First-principles data

With rev-vdW-DF2, we obtain for CHNH₂(ads) → NH₂(ads) + CH(ads) on Mo(321) a carbon-nitrogen distance in the activated complex (bond being broken) of 1.93 Å, a ν_imag of the transition state (magnitude, slab frozen) of 461 1/cm, a Bader charge on the adsorbate in the transition state (net) of -0.94 e and a zero-point energy correction to the forward activation energy of -0.10 eV.
Calculations on the fragmentation of adsorbed CHNH into CH and NH adspecies on Si-terminated TiSi₂(111), Strukturbericht C54 with rev-vdW-DF2 (remark: the surface itself rearranges) yield a carbon-nitrogen distance in the activated complex (bond being broken) of 1.94 Å, a ν_imag of the transition state (magnitude, slab frozen) of 378 1/cm, a Bader charge on the adsorbate in the transition state (net) of -2.24 e and a zero-point energy correction to the forward activation energy of -0.10 eV.
With rev-vdW-DF2, we obtain for CCN* dissociation to C2* + N* at the (211) surface of rhodium a carbon-nitrogen distance in the activated complex (bond being broken) of 1.78 Å, a ν_imag of the transition state (magnitude, slab frozen) of 458 1/cm, a Bader charge on the adsorbate in the transition state (net) of -1.10 e and a zero-point energy correction to the forward activation energy of -0.05 eV.
With rev-vdW-DF2, we obtain for the reaction CNH* → NH* + C* on Ni/Si-terminated NiSi(010) (axes b < a < c) a carbon-nitrogen distance in the activated complex (bond being broken) of 2.06 Å, a ν_imag of the transition state (magnitude, slab frozen) of 274 1/cm, a Bader charge on the adsorbate in the transition state (net) of -2.33 e and a zero-point energy correction to the forward activation energy of -0.06 eV.
Calculations on CHNH₂(a) → NH₂(a) + CH(a), Al₃Sc(111), Al/Sc termination with rev-vdW-DF2 yield a carbon-nitrogen distance in the activated complex (bond being broken) of 2.31 Å, a ν_imag of the transition state (magnitude, slab frozen) of 258 1/cm, a Bader charge on the adsorbate in the transition state (net) of -1.88 e and a zero-point energy correction to the forward activation energy of -0.12 eV.
Calculations on the elementary step CH₂CNCH₂* → CH₂N* + CH₂C* on θ-CuAl₂(001) with Al termination with rev-vdW-DF2 (remark: the barrier may be too low, as DFT didn't follow the whole path) yield a carbon-nitrogen distance in the activated complex (bond being broken) of 2.28 Å, a ν_imag of the transition state (magnitude, slab frozen) of 112 1/cm, a Bader charge on the adsorbate in the transition state (net) of -2.38 e and a zero-point energy correction to the forward activation energy of -0.12 eV.
Calculations on the reaction CNH* → NH* + C* on Al-terminated Al3Ta(110) with rev-vdW-DF2 yield a carbon-nitrogen distance in the activated complex (bond being broken) of 2.08 Å, a ν_imag of the transition state (magnitude, slab frozen) of 412 1/cm, a Bader charge on the adsorbate in the transition state (net) of -3.16 e and a zero-point energy correction to the forward activation energy of -0.05 eV.
With rev-vdW-DF2, we obtain for dissociation of adsorbed CH₃N into adsorbed CH₃ and an adsorbed N atom on Al-terminated γ-TiAl(110) a carbon-nitrogen distance in the activated complex (bond being broken) of 2.01 Å, a ν_imag of the transition state (magnitude, slab frozen) of 638 1/cm, a Bader charge on the adsorbate in the transition state (net) of -1.92 e and a zero-point energy correction to the forward activation energy of -0.09 eV.
With rev-vdW-DF2, we obtain for CH₂N(ads) → CH₂(ads) + N(ads) on Si-terminated IrSi(011) (axes b < a < c) a carbon-nitrogen distance in the activated complex (bond being broken) of 1.89 Å, a ν_imag of the transition state (magnitude, slab frozen) of 528 1/cm, a Bader charge on the adsorbate in the transition state (net) of -1.58 e and a zero-point energy correction to the forward activation energy of -0.05 eV.
With rev-vdW-DF2, we obtain for CCNC(a) → C2(a) + CN(a), CoAl(110), Al/Co termination a carbon-nitrogen distance in the activated complex (bond being broken) of 1.89 Å, a ν_imag of the transition state (magnitude, slab frozen) of 331 1/cm, a Bader charge on the adsorbate in the transition state (net) of -2.24 e and a zero-point energy correction to the forward activation energy of -0.02 eV.
Calculations on CHC(CH)N(ads) → CHCCH(ads) + N(ads) on Si-terminated CoSi₂(111) with rev-vdW-DF2 (remark: the surface itself rearranges; a much lower path may exist) yield a carbon-nitrogen distance in the activated complex (bond being broken) of 2.06 Å, a ν_imag of the transition state (magnitude, slab frozen) of 413 1/cm, a Bader charge on the adsorbate in the transition state (net) of -3.20 e and a zero-point energy correction to the forward activation energy of -0.08 eV.
With rev-vdW-DF2, we obtain for the reaction CH2NH2* → CH2* + NH2* on Al/Rh-terminated RhAl(110) a carbon-nitrogen distance in the activated complex (bond being broken) of 2.42 Å, a ν_imag of the transition state (magnitude, slab frozen) of 240 1/cm, a Bader charge on the adsorbate in the transition state (net) of -0.72 e and a zero-point energy correction to the forward activation energy of -0.15 eV.
Calculations on the loss of one N atom from adsorbed CCN to the Al/Ir-terminated IrAl(110) surface, leaving C2* and N* with rev-vdW-DF2 yield a carbon-nitrogen distance in the activated complex (bond being broken) of 1.87 Å, a ν_imag of the transition state (magnitude, slab frozen) of 514 1/cm, a Bader charge on the adsorbate in the transition state (net) of -2.22 e and a zero-point energy correction to the forward activation energy of -0.06 eV.
With rev-vdW-DF2, we obtain for the reaction CHNH₂* → NH₂* + CH* on Si-terminated MnP-type RhSi(011) (axes b < a < c) a carbon-nitrogen distance in the activated complex (bond being broken) of 2.29 Å, a ν_imag of the transition state (magnitude, slab frozen) of 306 1/cm, a Bader charge on the adsorbate in the transition state (net) of -1.29 e and a zero-point energy correction to the forward activation energy of -0.09 eV.
With rev-vdW-DF2, we obtain for the reaction CH2NH2* → CH2* + NH2* on Ru(10-15) a carbon-nitrogen distance in the activated complex (bond being broken) of 2.08 Å, a ν_imag of the transition state (magnitude, slab frozen) of 439 1/cm, a Bader charge on the adsorbate in the transition state (net) of -0.37 e and a zero-point energy correction to the forward activation energy of -0.13 eV.
Calculations on the reaction iPr-dad* → CH3CH(CH3)NCHCH* + CH3CH(CH3)N* on Si-terminated NiSi2(111) (iPr-dad: 1,4-diisopropyl-1,4-diazabutadiene) with rev-vdW-DF2 yield a carbon-nitrogen distance in the activated complex (bond being broken) of 2.00 Å, a ν_imag of the transition state (magnitude, slab frozen) of 432 1/cm, a Bader charge on the adsorbate in the transition state (net) of -1.92 e and a zero-point energy correction to the forward activation energy of -0.08 eV.
Calculations on scission of surface-bound CNH₂ into surface-bound NH₂ and a carbon adatom on Co(0001) with rev-vdW-DF2 yield a carbon-nitrogen distance in the activated complex (bond being broken) of 2.02 Å, a ν_imag of the transition state (magnitude, slab frozen) of 435 1/cm, a Bader charge on the adsorbate in the transition state (net) of -0.74 e and a zero-point energy correction to the forward activation energy of -0.04 eV.